DFT results

the aqueous reaction H3PO4 + Zr(OH)3(OSi(OH)3) → Si(OH)3(OP(O)(OH)2) + Zr(OH)4 (1 M undissociated species in pure water, implicit solvent only) was studied in DLPNO-CCSD(T)/CBS//B3LYP-D4 plus ωB97M-V/SMD solvation (remark: checked against only a few measurements), where its ΔG at 25 °C equals 21.5 kJ/mol. Within PBEsol on HSE06 geometries, a defect pair of the vacancy and the vacancy (Va<sub>Si</sub>–Va<sub>Si</sub>) in silicon (charge -1, spin 1/2, about Cs symmetry, nucleus: Si with 3 Si at 2.34 to 2.35 Å, with the most spin) (remark: the ground state is unsure; may not be the lowest state of this charge; another electronic state than HSE06's; may be spin-contaminated; not the lowest state that a search found) is found to have a site spin magnetisation (Voronoi-cell integration) of 0.016 electrons. Within r2SCAN+rVV10, the reaction [C2H6N]* + HfCl4 → Cl* + [C2H6N]HfCl3 at a full inhibitor layer of tris(dimethylamino)(methyl)silane (bound by SiMe(NMe2)3 → SiC5H15N2* + C2H6N*; 1.3 per nm²) on clean W(110) (in-plane cell area 1.48 nm²) (remark: not checked against measurements; an unconfirmed saddle) is found to have a transition-state energy relative to the separated reactants of 1.10 eV and an activation energy from the adsorbed state of 1.57 eV. the gas-phase dissociation Ga(NCO)2⁻ → Ga(NCO) + NCO⁻ was studied in ωB97M-V//ωB97X-D3(BJ) (remark: not checked against measurements), where its 0 K dissociation energy equals 1.69 eV.